Calculated properties

1. Hf₀.₅Zr₀.₅O₂ (orthorhombic, (100) orientation) on SiO₂ (amorphous), Zr atom (bonded to 6 O at 2.08 to 2.23 Å and 1 Cl at 2.52 Å; bonded to the added Cl; 1.5 Å into the orthorhombic Hf0.5Zr0.5O2 from the interface) at an O vacancy with added Cl (charge -1; 0.1 Å into the amorphous SiO2 from the interface) in a stack: HSE06 (remark: one small model of the interface; the alloy is an ordered stand-in; includes a wider rearrangement of the stack; atoms move off their sites) IAO partial charge on Zr in the ground state 1.57 e